Calculations on Sr3Bi2O (Cmcm) with r²SCAN+rVV10 yield a V/N of 30.6 A^3/atom.

Calculations on Be3WN4 (Pmn21) with HSE06 yield a V/N of 8.8 A^3/atom.